{"compound": "BaLaIn4", "space_group": "P63/mmc", "system": "no spin", "method": "DFT (r2SCAN)", "shear modulus [GPa]": 26, "Young's modulus [GPa]": 64}
{"compound": "Ca2AlSi2", "space_group": "Cmcm", "method": "DFT (r2SCAN)", "shear modulus [GPa]": 38, "Young's modulus [GPa]": 94}